First-principles data

formula  space group  functional  highest Γ-point phonon frequency of the simulation cell [cm^-1]
AgSnSb  Ima2, no. 46  PET-OMAD-S (machine-learned potential)  157.0